Computed values

A two-dimensional crystal of GeSb2STe3 (-1.5% in-plane uniaxial strain perpendicular to the shortest lattice vector) was studied in GLLB-SC (remark: doubtful), where its mean electron effective mass equals 0.28 electron masses.

Within PBE+D3(BJ), trigonal ordered InSe0.25S0.75 (P3m1) is found to have a calculated smallest direct gap of 0.666 eV.

Within EAM (force field), monoclinic TaW2Mo3 (Pm) (+0.75% uniaxial deformation along [100]) is found to have an energy relative to the unstrained cell of 0.880 meV/atom and a uniaxial stress, positive in tension of 2.330 GPa.

monoclinic CdMnS2 (Cm) (uniaxially strained by +2.4% along [100], zero transverse strain) was studied in PBEsol, where its mean distance to the nearest neighbour equals 2.438 Å, its shortest distance from Cd to its first shell of neighbours equals 2.541 Å and its longest distance from Cd to its first shell of neighbours equals 2.560 Å.